Computed values

crystal	space group	system	functional	remark	result
cubic Y2O3	Ia-3	Ni on Y's site, on the Y site with 6 O neighbours at a mean 2.28 Å, net spin 1 μB at charge 0 and 2 μB at charge -1	HISS	the host also self-traps holes; from an extrapolated curve; such barriers missed their lab check, and real ones can be far lower	E_b,p (classical, CC diagram, q = -1 before capture) 0.06 eV
c-silicon	-	complex of substitutional N and substitutional Sn, net spin 1 μB at charge 0 and 0 μB at charge -1	r2SCAN meta-GGA	such barriers missed their lab check, and real ones can be far lower	classical thermal barrier for electron capture from the 1D configuration-coordinate model, starting charge state 0 0.02 eV; Marcus barrier height for electron trapping at the defect with charge 0 0.02 eV; Marcus barrier height for hole trapping at the defect with charge -1 0.43 eV
monoclinic zirconia	No. 14	C interstitial defect, net spin 1 μB at charge -1 and 0 μB at charge -2, in a metastable form at charge -1	HSE06 hybrid DFT	one charge is never the lowest (negative U); such barriers missed their lab check, and real ones can be far lower	classical thermal barrier for electron capture from the 1D configuration-coordinate model, starting charge state -1 0.24 eV; Marcus barrier height for electron trapping at the defect with charge -1 0.22 eV
rutile titanium dioxide	-	Pt-for-Ti substitution, net spin 0 μB at charge 0 and 1 μB at charge -1	r2SCAN meta-GGA	depends on the cell's size; from an extrapolated curve; such barriers missed their lab check, and real ones can be far lower	classical thermal barrier for electron capture from the 1D configuration-coordinate model, starting charge state 0 0.02 eV; Marcus barrier height for electron trapping at the defect with charge 0 0.03 eV
ordered Hf0.5Zr0.5O2	No. 7	Au-for-Hf substitution, net spin 1 μB at charge -4 and 0 μB at charge -5, in a metastable form at charge -4	DD-r2SCAN	one charge is never the lowest (negative U); it has rearranged away from the named sites; an unsure charge correction; such barriers missed their lab check, and real ones can be far lower	classical thermal barrier for electron capture from the 1D configuration-coordinate model, starting charge state -4 0.29 eV; Marcus barrier height for electron trapping at the defect with charge -4 0.31 eV
4H-SiC	P63mc	C on Si's site next to Cl on C's site, on the hexagonal site of C and the quasi-cubic site of Si, net spin 1 μB at charge +2 and 0 μB at charge +1, in a metastable form at charge +2	HSE06 hybrid DFT	such barriers missed their lab check, and real ones can be far lower	E_b,p (classical, CC diagram, q = +1 before capture) 0.46 eV; Marcus barrier height for hole trapping at the defect with charge +1 0.96 eV
hafnium oxide (HfO2)	No. 29	Sc-for-Hf substitution, net spin 1 μB at charge 0 and 0 μB at charge -1	HISS	the same atoms are lower as another defect; such barriers missed their lab check, and real ones can be far lower	E_b,p (classical, CC diagram, q = -1 before capture) 0.00 eV; Marcus barrier height for hole trapping at the defect with charge -1 0.00 eV
monoclinic gallium oxide	-	complex of a Zr-for-Ga substitution and a Ga vacancy defect, on the Ga site with 4 O neighbours at a mean 1.84 Å and the Ga site with 6 O neighbours at a mean 2.00 Å, net spin 1 μB at charge -1 and 0 μB at charge -2, in a metastable form at charge -1 and -2	DD-r2SCAN	one charge is never the lowest (negative U); such barriers missed their lab check, and real ones can be far lower	classical thermal barrier for electron capture from the 1D configuration-coordinate model, starting charge state -1 0.29 eV; Marcus barrier height for electron trapping at the defect with charge -1 0.29 eV
β-Si3N4	P63/m	B on Si's site next to O on N's site, on the N site with 3 Si neighbours at a mean 1.74 Å, net spin 1 μB at charge -1 and 0 μB at charge -2, in a metastable form at charge -1	r2SCAN meta-GGA	one charge is never the lowest (negative U); the pair isn't bound at some charges; from an extrapolated curve; such barriers missed their lab check, and real ones can be far lower	E_b,p (classical, CC diagram, q = -2 before capture) 0.76 eV
cubic indium oxide	-	Hg-for-In substitution, on the In site with 6 O neighbours at a mean 2.19 Å, net spin 1 μB at charge 0 and 0 μB at charge -1	r2SCAN meta-GGA	the host also self-traps holes; from an extrapolated curve; such barriers missed their lab check, and real ones can be far lower	E_b,p (classical, CC diagram, q = -1 before capture) 0.10 eV
wurtzite ZnO	P63mc	Ga on Zn's site next to a vacancy of O, net spin 0 μB at charge +3 and 1 μB at charge +2, in a metastable form at charge +3	r2SCAN meta-GGA	one charge is never the lowest (negative U); the pair isn't bound at some charges; from an extrapolated curve; such barriers missed their lab check, and real ones can be far lower	classical thermal barrier for electron capture from the 1D configuration-coordinate model, starting charge state +3 0.00 eV; Marcus barrier height for electron trapping at the defect with charge +3 0.00 eV; Marcus barrier height for hole trapping at the defect with charge +2 0.17 eV
A-lanthanum oxide	-	Sn-for-La substitution, net spin 1 μB at charge 0 and 0 μB at charge -1	HSE06 hybrid DFT	one charge is never the lowest (negative U); the host also self-traps holes; such barriers missed their lab check, and real ones can be far lower	E_b,p (classical, CC diagram, q = -1 before capture) 0.52 eV; Marcus barrier height for hole trapping at the defect with charge -1 0.37 eV
corundum (alumina)	-	Bi-for-Al substitution, net spin 0 μB at charge +2 and 1 μB at charge +1	DD-r2SCAN	such barriers missed their lab check, and real ones can be far lower	E_b,p (classical, CC diagram, q = +1 before capture) 0.92 eV; Marcus barrier height for hole trapping at the defect with charge +1 0.60 eV
wurtzite gallium nitride	No. 186	complex of an In-for-Ga substitution and a Ga vacancy defect, net spin 2 μB at charge +1 and 3 μB at charge 0	HSE06 hybrid DFT	the same atoms are lower as another defect; may be a broken-symmetry spin state; the spin is unsure; the carrier changes its orbital on the way; from an extrapolated curve; such barriers missed their lab check, and real ones can be far lower	E_b,p (classical, CC diagram, q = 0 before capture) 0.02 eV
IGZO (InGaZnO4)	No. 10	complex of a Mg-for-Zn substitution and a Zn vacancy defect, with its cations ordered, net spin 1 μB at charge +1 and 0 μB at charge 0	DD-r2SCAN	one charge is never the lowest (negative U); such barriers missed their lab check, and real ones can be far lower	classical thermal barrier for electron capture from the 1D configuration-coordinate model, starting charge state +1 0.05 eV; Marcus barrier height for electron trapping at the defect with charge +1 0.07 eV; Marcus barrier height for hole trapping at the defect with charge 0 0.02 eV
α-quartz silica	-	complex of a B-for-Si substitution and a P-for-Si substitution, net spin 0 μB at charge 0 and 1 μB at charge -1, in a metastable form at charge 0	DD-r2SCAN	one charge is never the lowest (negative U); the carrier changes its orbital on the way; from an extrapolated curve; such barriers missed their lab check, and real ones can be far lower	classical thermal barrier for electron capture from the 1D configuration-coordinate model, starting charge state 0 0.63 eV; Marcus barrier height for electron trapping at the defect with charge 0 0.54 eV; Marcus barrier height for hole trapping at the defect with charge -1 1.54 eV